Computed values

Task: estimate the B2GP-PLYP-D3(BJ)//ωB97X-D3(BJ) result for the gas-phase ion-pair formation e⁻ + GeMeI2 → GeMeI⁺ + I⁻ + e⁻ (remark: not checked against measurements).
Answer: E$_{th}$ (thermochemical, 0 K) 6.98 eV

Q: What does r²SCAN-D4//ωB97X-D3(BJ) give for the gas-phase dissociative electron attachment e⁻ + SnCl3(OSiMe3) → SnCl3 + OSiMe3⁻ (remark: not checked against measurements)?
A: The E$_{th}$ (thermochemical, 0 K) is 0.85 eV.